Simulation summary

SrAgSeCl in P4/nmm
functional: PBE
volume: 24.9 Å³/atom

Na<sub>2</sub>PdF<sub>6</sub> in Fm-3m, #225
functional: LDA
mean electron effective mass: 1.23 m_e

Si<sub>2</sub>CGe in P-4m2, #115
functional: PBEsol
density of states within about 0.2 eV of the Fermi level: 0.131 states/eV per atom

Cu4TiS4 in I-42m
functional: PBEsol
mean electron effective mass: 0.80 m_e

BaCaNI in Pmm2, #25
functional: LAK
density of states within about 0.2 eV of the Fermi level: 0.062 states/eV per atom

Ta5V2C6Si in R3m
functional: PBEsol
density of states within about 0.4 eV of the Fermi level: 0.465 states/eV per atom

Cs<sub>2</sub>AgYCl<sub>6</sub> in Fm-3m, #225
functional: PBEsol
Poisson's ratio (Hill average): 0.380
longitudinal speed of sound in a polycrystal: 3.167 km/s

WMo2ReS8 in Pmm2
functional: PBE
density of states within about 0.4 eV of the Fermi level: 0.240 states/eV per atom